Computed values

## monoclinic ZrO2, native oxygen interstitial neighboring a titanium-for-zirconium substitution (O(i)–Ti(Zr)), charge -1, spin 1/2, about C1 symmetry, nucleus: Zr with 7 O at 2.06 to 2.28 Å, 3.2 Å from the atom with the most spin
r2SCAN on HSE06 geometries results
remark: this charge is never the stable one; the sign means little, as η is near 1
quadrupole coupling eQVzz/h of ⁹¹Zr: -19.7 MHz

## TaN [P-6m2], cleavage through a sheet of C on N sites in the (10-10) plane, WC-type structure, 2.95 C per nm² or 1 per 4 primitive cells of the plane, neutral cell, cut between atomic planes 1.70 Å apart, with N outermost on one side and Ta on the other
RPBE on rescaled r2SCAN geometries results
remark: not checked against measurements; may be of another magnetic state; the guest affects this cut only indirectly
change in the rigid work of separation per C atom (from the pure crystal's): -0.55 eV
peak traction (in rigid separation, estimated at r2SCAN's peak opening): 50.0 GPa
relative change in the peak traction (from the pure crystal's, estimated at r2SCAN's peak opening): -9.7 %